DFT results

Calculations on tetragonal Sr2Cu4Ga3Al [P-4m2] with r²SCAN yield an electrons per atom (filled shells, Cu 3d) of 9.7, a band centre from the Fermi level (filled shells, Cu 3d) of -3.23 eV, an electrons per atom (filled shells, Ga 4s) of 1.5, a band centre from the Fermi level (filled shells, Ga 4s) of -6.21 eV, an electrons per atom (filled shells, Ga 4p) of 2.7 and a band centre from the Fermi level (filled shells, Ga 4p) of -2.32 eV.
Calculations on monoclinic LiTeF5 [Cc] with r²SCAN yield an electrons per atom (filled shells, Te 5s) of 1.6, a band centre from the valence band top (filled shells, Te 5s) of -7.16 eV, an electrons per atom (filled shells, Te 5p) of 1.5, a band centre from the valence band top (filled shells, Te 5p) of -4.31 eV, an electrons per atom (filled shells, F 2p) of 5.6 and a band centre from the valence band top (filled shells, F 2p) of -2.79 eV.
With r²SCAN, we obtain for monoclinic Ba3CuIn [C2/m] an electrons per atom (filled shells, In 5p) of 3.0 and a band centre from the Fermi level (filled shells, In 5p) of -0.83 eV.
Calculations on Hf4NSe5 [C2/m] with r²SCAN yield an electrons per atom (filled shells, Hf 5d) of 2.5, a band centre from the Fermi level (filled shells, Hf 5d) of -3.27 eV, an electrons per atom (filled shells, N 2p) of 4.1, a band centre from the Fermi level (filled shells, N 2p) of -5.56 eV, an electrons per atom (filled shells, Se 4p) of 4.4 and a band centre from the Fermi level (filled shells, Se 4p) of -3.40 eV.
With r²SCAN, we obtain for orthorhombic SrPtGa2Si [Imm2] an electrons per atom (filled shells, Si 3p) of 3.1 and a band centre from the Fermi level (filled shells, Si 3p) of -3.54 eV.
Calculations on hexagonal FeNiGe [P6_3/mmc] with r²SCAN yield an electrons per atom (filled shells, Fe 3d) of 6.7, a band centre from the Fermi level (filled shells, Fe 3d) of -2.96 eV, an electrons per atom (filled shells, Ni 3d) of 8.9, a band centre from the Fermi level (filled shells, Ni 3d) of -2.39 eV, an electrons per atom (filled shells, Ge 4s) of 1.5 and a band centre from the Fermi level (filled shells, Ge 4s) of -10.02 eV.
With r²SCAN, we obtain for NaBeZnAs2 [C2/m] an electrons per atom (filled shells, Zn 3d) of 10, a band centre from the valence band top (filled shells, Zn 3d) of -7.85 eV, an electrons per atom (filled shells, As 4s) of 1.6, a band centre from the valence band top (filled shells, As 4s) of -11.40 eV, an electrons per atom (filled shells, As 4p) of 4.1 and a band centre from the valence band top (filled shells, As 4p) of -3.40 eV.
Calculations on monoclinic Zr2CoGe2 [C2/m] with r²SCAN yield an electrons per atom (filled shells, Zr 4d) of 3.1, a band centre from the Fermi level (filled shells, Zr 4d) of -2.29 eV, an electrons per atom (filled shells, Co 3d) of 7.9, a band centre from the Fermi level (filled shells, Co 3d) of -2.21 eV, an electrons per atom (filled shells, Ge 4s) of 1.3 and a band centre from the Fermi level (filled shells, Ge 4s) of -9.52 eV.